First-principles data

At the PBEsol level, interstitial C at the asymmetric 48.9° Σ51 (1 -4 0)/(-10 -2 7) grain boundary in bcc Mo (site ranked 90 of 123 from the most stable by a learned potential, 0.81 solute atoms per nm²) (remark: not checked against measurements) shows a binding energy relative to the solute's most stable bulk Mo site, negative when bound of -0.41 eV.